Calculated properties

We ran r²SCAN on HfTaN in P4/nmm and found that its cell volume per atom is 14 Å³/atom. We ran r2SCAN+U on double perovskite Nd2NiMnO6 and found that its cell volume per atom is 11 Å³/atom.